Computed values

the aqueous cleavage of the Si-O bond of Si(CH3)2(OH)-OH (a cluster model of a low-k organosilicate) by F⁻, 3 further explicit waters, etchant at 1 mol/L, associative path; ωB97M-V/C-PCM//B3LYP-D4 (remark: this method missed its lab check); complexation free energy at 25 °C (reactant complex minus separated reactants) 17.2 kJ/mol; Gibbs free energy of the first transition state (Si-F bond formation) relative to the separated reactants at 25 °C 75.5 kJ/mol; G(adduct intermediate) − G(separated reactants) at 25 °C 57.4 kJ/mol; G(TS2) − G(separated reactants) for the Si–O bond-breaking step at 25 °C 89.0 kJ/mol; relative free energy of the product complex (PC) at 25 °C, with the sum of the isolated reactants set to zero 28.5 kJ/mol
aqueous cleavage of the Ge-Ge bond of GeH3-GeH3 (a cluster model of germanium) by OH⁻, 3 further explicit waters, etchant at 1 mol/L, direct path with no adduct; ωB97M-V/C-PCM//B3LYP-D4 (remark: this method missed its lab check); complexation free energy at 25 °C (reactant complex minus separated reactants) 42.7 kJ/mol; Gibbs energy change ΔG at 25 °C on going from the separate reactants to the first transition state (in which Ge–O forms, Ge–Ge breaks and H is transferred) 82.7 kJ/mol; relative Gibbs energy ΔG of the intermediate (bond cleaved, incoming group bound to the central atom, 25 °C, separated reactants as zero) 71.5 kJ/mol; Gibbs free energy of the second transition state (H transfer) relative to the separated reactants at 25 °C 92.6 kJ/mol; relative free energy of the product complex (PC) at 25 °C, with the sum of the isolated reactants set to zero 36.7 kJ/mol
oxidation of the Ge–H bond in the Ge cluster model Ge(GeH3)2(OH)-H by H2O2 in aqueous solution, 3 further explicit waters, etchant at 1 mol/L, one-step oxidation; ωB97M-V/C-PCM//B3LYP-D4 (remark: this method missed its lab check); complexation free energy at 25 °C (reactant complex minus separated reactants) 22.7 kJ/mol; relative free energy of the product complex (PC) at 25 °C, with the sum of the isolated reactants set to zero -364.6 kJ/mol
Si-Si bond cleavage in Si(OH)3-SiH3 (a cluster model of silicon) by HF in aqueous solution, no further explicit waters, etchant at 1 mol/L, direct path with no adduct; PBE0-D3(BJ)/SMD//B3LYP-D4 (remark: this method missed its lab check); complexation free energy at 25 °C (reactant complex minus separated reactants) 3.4 kJ/mol; Gibbs energy of the transition state relative to the separated reactants (Si-F forms, Si-Si breaks and H transfer, 25 °C) 159.6 kJ/mol; relative free energy of the product complex (PC) at 25 °C, with the sum of the isolated reactants set to zero -118.4 kJ/mol
Si-Si bond cleavage in SiH2(OH)-SiH2OH (a cluster model of silicon) by HF2⁻ in aqueous solution, 3 further explicit waters, etchant at 1 mol/L, associative path; ωB97M-V/SMD//B3LYP-D4 (remark: this method missed its lab check); complexation free energy at 25 °C (reactant complex minus separated reactants) 13.4 kJ/mol; G(TS1) − ΣG(isolated reactants) at 25 °C (Si–F bond formation and 2 H transfers) 47.1 kJ/mol; Gibbs free energy of the first intermediate (adduct) relative to the separated reactants at 25 °C 24.3 kJ/mol; G_rel of the second TS (Si–Si bond rupture, 25 °C, zero at the isolated reactants) 67.6 kJ/mol; relative Gibbs energy ΔG of INT2 (bond cleaved, incoming group bound to the central atom, 25 °C, separated reactants as zero) 50.9 kJ/mol; relative free energy of the product complex (PC) at 25 °C, with the sum of the isolated reactants set to zero -132.3 kJ/mol
wet-etch step in which H3PO4 in water breaks the Ge-Si bond of the SiGe cluster model GeH2(SiH3)-SiH3, 3 further explicit waters, etchant at 1 mol/L, direct path with no adduct; ωB97M-V/C-PCM//B3LYP-D4 (remark: this method missed its lab check); complexation free energy at 25 °C (reactant complex minus separated reactants) 37.5 kJ/mol; relative Gibbs energy of the TS at 25 °C (Ge-O formation, Ge-Si cleavage and 3 H transfers, separated reactants = 0) 193.9 kJ/mol; relative free energy of the product complex (PC) at 25 °C, with the sum of the isolated reactants set to zero 13.2 kJ/mol
splitting of Si(OH)F2-OSiH3 (SiO2 model cluster) at the Si–O bond by H2O2 (its O–O bond remaining unbroken) under aqueous conditions, 3 further explicit waters, etchant at 1 mol/L, associative path; r2SCAN-D4/SMD//B3LYP-D4 (remark: this method missed its lab check); complexation free energy at 25 °C (reactant complex minus separated reactants) 17.1 kJ/mol; Gibbs free energy of the first transition state (Si-O bond formation and H transfer) relative to the separated reactants at 25 °C 32.4 kJ/mol; Gibbs free energy of the first intermediate (adduct) relative to the separated reactants at 25 °C 30.0 kJ/mol; Gibbs free energy of the second transition state (H transfer) relative to the separated reactants at 25 °C 52.8 kJ/mol; ΔG(IM2) relative to isolated reactants (adduct, T = 25 °C) 56.9 kJ/mol; Gibbs free energy of TS3 (Si-O bond cleavage) relative to the separated reactants at 25 °C 61.8 kJ/mol
OH⁻-induced splitting of the Si–N bond of the water-solvated silicon nitride cluster Si(NHSiH3)2F-NHSiH3, 3 further explicit waters, etchant at 1 mol/L, associative path; ωB97M-V/C-PCM//B3LYP-D4 (remark: this method missed its lab check); complexation free energy at 25 °C (reactant complex minus separated reactants) 27.8 kJ/mol; Gibbs free energy of the first transition state (Si-O bond formation and H transfer) relative to the separated reactants at 25 °C 48.0 kJ/mol; Gibbs free energy of the first intermediate (adduct) relative to the separated reactants at 25 °C -18.0 kJ/mol; ΔG(IM2) relative to isolated reactants (adduct, T = 25 °C) 18.4 kJ/mol; relative Gibbs energy of TS3 (Si-N scission and H transfer, 25 °C, separated reactants = 0) 21.1 kJ/mol; relative free energy of the product complex (PC) at 25 °C, with the sum of the isolated reactants set to zero -35.1 kJ/mol